First-principles data

When GaRuLaGe₂ (Imm2, #44) is calculated with r2SCAN meta-GGA, the total magnetic moment per atom is 0.0 μB per atom.

We ran r2SCAN meta-GGA on a (1 1 0)-oriented surface of PtTiH (P4/nmm, #129) and found that its surface energy per unit area is 2.0 J/m^2.

We ran RPBE on the (101) surface of LaRhCuSn2 (P4/nmm) and found that its hydrogen adsorption energy calculated with the RPBE functional is -0.13 eV.

We ran r2SCAN+rVV10 on KBrCl2 (Pnma) and found that its self-trapping energy of the hole polaron is 0.47 eV, its depth of the in-gap state of the self-trapped hole is 1.40 eV and its hole hopping activation energy E_a is 0.04 eV.

When AlN: AlN with 1 Sc and 2 H added, and 1 Al removed, in charge state +2, structure 0d644b is calculated with PBEsol, the total energy change from the initial state is -0.37 eV.

We ran r2SCAN meta-GGA on AlMg₃P₃ (P6₃mc, #186) and found that its heat of formation is -0.7 eV per atom.

When Au₂Zr₆O (Fm3̄m, #225) is calculated with r2SCAN meta-GGA, the calculated band gap E_g is 0.0 eV.

We ran r2SCAN+rVV10 on AgHgSeBr (Pmma) and found that its total magnetic moment per atom is 0.0 μB per atom.